Calculated properties

When monoclinic ordered Cd0.5Hg0.5Se in Cm, monoclinic is calculated with HISS, the ΔE_mix vs. P63mc CdSe and P63mc HgSe is 1.580 meV/atom.